Computed values

[LDA] rhombohedral As2 S1 Se2 (R-3m), (0001) in-plane biaxial strain of +3%: lowest optical phonon frequency at Γ (imaginary shown as negative) = 57.83 1/cm
[PET-OMAD-S (machine-learned potential)] tetragonal Al5 Au1 La1 (P4/mmm): lowest optical phonon frequency at Γ (imaginary shown as negative) = 88.87 1/cm
[HSE06] monoclinic Al2 Ti5 (C2/m), pressure: 3 GPa: lowest optical phonon frequency at Γ (imaginary shown as negative) = 165.8 1/cm
[PET-OMat-S (machine-learned potential)] Ti3ReNi2 (P4/mmm): lowest optical phonon frequency at Γ (imaginary shown as negative) = 92.23 1/cm
[HSE06] orthorhombic ordered In0.6Ga0.4P0.8As0.2 (Imm2), (001) in-plane biaxial strain of -0.5%: lowest optical phonon frequency at Γ (imaginary shown as negative) = 54.19 1/cm
[r2SCAN] Cu3AgIn (Cm), at 20 GPa: lowest optical phonon frequency at Γ (imaginary shown as negative) = 128.7 1/cm
[r2SCAN] A15 Cr3Si, (110) in-plane biaxial strain of -2.4%: lowest optical phonon frequency at Γ (imaginary shown as negative) = 225.3 1/cm
[PET-OMat-S (machine-learned potential)] tetragonal Al2 Cu2 Ni1 Pt1 (P4mm): lowest optical phonon frequency at Γ (imaginary shown as negative) = 98.48 1/cm
[rVV10] trigonal Pt1 S3 Se1 Ta1 (P3m1): lowest optical phonon frequency at Γ (imaginary shown as negative) = 26.50 1/cm
[HSE06+D3] 2H-GaS, +2.4% [1-100]/[0001] shear strain: lowest optical phonon frequency at Γ (imaginary shown as negative) = 14.72 1/cm
[PBEsol] ilmenite-type CaSnO3: lowest optical phonon frequency at Γ (imaginary shown as negative) = 151.3 1/cm, direction-averaged lattice contribution to the thermal conductivity at 300 K = 10.85 W m-1 K-1, κ_lat ⊥ c at 300 K = 12.04 W m-1 K-1, c-axis κ_lat at 300 K = 8.468 W m-1 K-1, mean phonon thermal conductivity κ_ph at 300 K, excluding phonon-isotope scattering = 11.00 W m-1 K-1; vs expt.: CaSnO3 (Pnma): thermal conductivity 0.0327 W/(cm K) (318.7 K, specimen density 5.08 g/cm3, 0.57% water absorption), thermal conductivity 0.0302 W/(cm K) (ceramic, 317.9 K, sample density 5.08 g/cm3, water absorption 0.57%, longitudinal heat flow)
[r2SCAN] triclinic Br4 I2 In1 Na1 Sr2 (P1), pressure: 2 GPa: lowest optical phonon frequency at Γ (imaginary shown as negative) = 35.28 1/cm, mean high-frequency relative permittivity = 3.824, long-wavelength refractive index n_∞ averaged over polarisation directions = 1.956
[rVV10] monoclinic As2Se3 (P2_1/c), (010) in-plane biaxial strain of +2.25%: lowest optical phonon frequency at Γ (imaginary shown as negative) = 16.19 1/cm
[PBEsol] tetragonal Al2 Fe3 Sn1 (P4/mmm), with the lattice vectors of Fe3GaAl2: lowest optical phonon frequency at Γ (imaginary shown as negative) = 155.1 1/cm
[r2SCAN] Mg5SSe4 (I4/mmm), -0.75% biaxial strain in the (001) plane: lowest optical phonon frequency at Γ (imaginary shown as negative) = 69.77 1/cm, mean high-frequency relative permittivity = 5.577, long-wavelength refractive index n_∞ averaged over polarisation directions = 2.362, signed birefringence (n_ε − n_ω) = 0.003
[PBEsol] tetragonal Ag3 I4 Li1 (I-42m), (001) in-plane biaxial strain of +3%: lowest optical phonon frequency at Γ (imaginary shown as negative) = 28.44 1/cm, mean high-frequency relative permittivity = 4.778, long-wavelength refractive index n_∞ averaged over polarisation directions = 2.186, signed birefringence (n_ε − n_ω) = -0.052